Calculations on Sn4Ge3(001) in C2/m, monoclinic (t_film = 12.3 Å) with GGA-PBE yield a density of states within about 0.2 eV of the Fermi level of 0.428 states/eV per atom.
With r²SCAN, we obtain for TaNb4Ru5 in C2/m, monoclinic a shortest distance between two atoms of 2.595 Å.
With PBE+D3(BJ), we obtain for CdHgBe2S4(11-20) in P3m1, trigonal (t_film = 7.5 Å) an electron affinity of 3.6 eV.
Calculations on Pd3PtHg2Te6 in C2/m, monoclinic with GGA-PBEsol yield a volume of 24 Å³ per atom.
Calculations on Ge7Si5 in C2, monoclinic with GFN1-xTB (tight binding) yield a shear modulus (Hill average) of 38.57 GPa, a Young's modulus (Hill average) of 98.78 GPa, a Poisson's ratio (Hill average) of 0.280 and a Vickers hardness (empirical estimate) of 5.825 GPa.
With r²SCAN, we obtain for fluorite-type CoSi2(111) (t_film = 18.4 Å) a mean distance to the nearest neighbour of 2.291 Å, a distance between the film's outermost nuclei of 16.65 Å and a shortest distance between two atoms of 2.266 Å.
With GGA-PBE, we obtain for ScPdZnAl in F-43m, cubic a lattice constant a of 6.392 Å, a density of 6.199 g/cm³, a mean distance to the nearest neighbour of 2.768 Å and a shortest distance between two atoms of 2.768 Å.
Calculations on a neutral O vacancy (next to 1 Hf, 1 Sn and 1 Ti) in Hf2TiSnO8 in Immm (24-atom cell) with GGA-PBEsol yield a mean outward shift of the defect site's first shell of neighbours of -0.028 Å and a largest shift of a host atom of 0.783 Å.
Calculations on Zr2Mo3WN6 in Cm, monoclinic with GGA-PBEsol yield a volume of 11 Å³ per atom.
Calculations on neutral zirconium on the gallium site in Zr2Ga in I4/mcm, tetragonal (Zr-rich case, periodic cell with 24 atoms) with r²SCAN yield a formation energy of 0.7 eV.
Calculations on La3ScO6 in R3, rhombohedral with GGA-PBE yield a formation energy of -3.4 eV per atom.
With GGA-PBEsol, we obtain for HfTi2VO8 in Pm, monoclinic a lattice constant a of 6.012 Å, a lattice constant b of 3.771 Å and a lattice constant c of 9.064 Å.
Calculations on Al2SeS(100) in Pmn21, orthorhombic (t_film = 9.4 Å) with PBE0@PBE yield an electron affinity of 3.5 eV.
Experiment gives SnO2 (cassiterite, P42/mnm) a formation enthalpy of -577.63 kJ/mol (298 K). With GGA-PBEsol, we obtain for SnO2 in P3121 (remark: doubtful: it includes the strain energy of another functional's geometry) a formation energy of -1.3 eV per atom.
Calculations on iron incorporated on the aluminum sublattice (site 3 of 6) in Mn4Al11 in P-1, triclinic (site fraction 1/22) with RPBE (remark: doubtful: it includes the strain energy of another functional's geometry) yield a substitution energy of 0.6 eV.
Calculations on GaAl in C2/m with DFT-LDA yield a density of states within about 0.2 eV of the Fermi level of 0.388 states/eV per atom and a mean Fermi velocity of 12.74 10⁵ m/s.
Calculations on ZrPtSi(001) in Pnma, orthorhombic (t_film = 3.8 Å) with r²SCAN yield a work function of 3.6 eV.
Calculations on In5PAs3Sb in Cm, monoclinic with r²SCAN yield a lattice constant a of 14.43 Å, a lattice constant b of 4.357 Å and a lattice constant c of 10.66 Å.
Calculations on a neutral Se vacancy in a sheet of Al2TeSe (36-atom cell) with GGA-PBEsol yield a height between the outermost atoms of 5.418 Å, a mean outward shift of the defect site's first shell of neighbours of -0.285 Å and a largest shift of a host atom of 0.330 Å.
With GGA-PBEsol, we obtain for the (11-20) surface of CoNiCu in P3m1 (6.2 Å film) a mean distance to the nearest neighbour of 2.370 Å, a distance between the film's outermost nuclei of 4.933 Å and a shortest distance between two atoms of 2.305 Å.
Calculations on neutral selenium on the tungsten site (next to 6 S) in W2Mo2S7Se in Cm, monoclinic (24-atom host supercell) with PBE+D3(BJ) yield a mean outward shift of the defect site's first shell of neighbours of 0.071 Å and a largest shift of a host atom of 0.124 Å.
Calculations on Br substituting for S (site 1 of 3) in a sheet of Mo3SeS5 (20% Br) with GGA-PBE yield a calculated widest gap near the Fermi level of 1.315 eV and a calculated gap between filled and empty levels of 0.000 eV.
Calculations on Ga3AsSb2 in Cmc21, orthorhombic with GGA-PBEsol yield a calculated band gap of 0.0 eV.
Calculations on GaAlN2 in Pmn21 with GGA-PBE yield a volume of 11 Å³ per atom.
With GGA-PBE, we obtain for Al4AsPSb2 in Pm, monoclinic (remark: doubtful: it includes the strain energy of another functional's geometry) an energy of mixing from Al2AsSb and Al2PSb in the R3m structure of 1.567 meV/atom.
Calculations on a neutral nickel vacancy in NiO in R-3m, rhombohedral (28-atom host supercell) with GGA-PBEsol yield a mean outward shift of the defect site's first shell of neighbours of 0.176 Å and a largest shift of a host atom of 0.177 Å.
With PET-OMAD-S (machine-learned potential), we obtain for a neutral silicon vacancy in 3C-SiC (Si-rich case, periodic cell with 54 atoms) a formation energy of 8.4 eV.
Calculations on NbIrSi(001) in Pnma, orthorhombic (t_film = 10.9 Å) with GGA-PBEsol yield a work function of 4.4 eV.
Calculations on the (11-20) facet of pilsenite (Bi4Te3) (t_film = 11.1 Å) with PBE+D3 yield a work function of 4.2 eV.
With PBE0@PBE, we obtain for YF3(10-10) in P-3m1, trigonal (t_film = 13.6 Å) a calculated band gap of 10.2 eV.
Calculations on a thin (10-10)-oriented layer of CdSe (approx. thickness 11 Å, S instead of the outermost Se) with HSE yield an electron affinity of 4.2 eV.
With DFT-LDA, we obtain for the (010) surface of Pt3Ge in C2/m (11.7 Å film) a density of states within about 0.2 eV of the Fermi level of 0.608 states/eV per atom.